With crystal optics for second-harmonic generation (r2SCAN's bands, shifted to HSE06's gap), we obtain for PON in Cc (wavelength: 532) a Poynting-vector walk-off ρ (optimal PM direction, λ = 532 nm) of 2.9 deg, a birefringence (λ = 532 nm) of 0.169 and a shortest phase-matching SHG output wavelength of 188 nm.
With r²SCAN, we obtain for K₂Ra in P6₃/mmc, No. 194 an average volume per atom of 75.2 Å³ per atom.
With r2SCAN+rVV10, averaged at 300 K, we obtain for Tl₃OBr in Pmma, No. 51 a direction-averaged hole mass of 0.40 m_0.
With r2SCAN+rVV10, we obtain for Ga7As5Se2I2 in Imm2 a ΔHf of -0.52 eV/atom.
Calculations on Cs₂AgGeBr₄Cl₂ in I4/mmm, No. 139 with PBEsol with the coupling to phonons yield an electronic heat capacity coefficient γel of 4.87 mJ/(mol K²).
With r²SCAN, we obtain for hafnyl fluoride in R3̄m, No. 166 (remark: without LO-TO splitting) a highest-frequency Γ mode without LO–TO splitting of 772 cm-1.
With r2SCAN+rVV10, we obtain for KCuTe₂ in P4/nmm, No. 129 an energy relative to competing phases of 12 meV/atom.
Calculations on Ru₂RhPt₄H in I4/mmm, No. 139 with r²SCAN yield a magnetic moment of 0.00 μB/atom.
With r²SCAN, we obtain for ZrOsTe in F4̄3m, No. 216 a magnetic moment of 0.00 μB/atom.
Calculations on MgGeN2 in I-42d with r2SCAN+rVV10 yield an average volume per atom of 11.7 Å³ per atom.
With r2SCAN with independent particles and HSE06's gap, we obtain for SbI₂Cl in Immm, No. 71 (gap: HSE06, wavelength: 589, thickness: 500) a high-frequency dielectric constant ε∞ in the independent-particle approximation of 8.20.
Calculations on K₂Na₃(CN₂)₂(N₃) in P1, No. 1 with r²SCAN (remark: without LO-TO splitting) yield a highest-frequency Γ mode without LO–TO splitting of 2167 cm-1.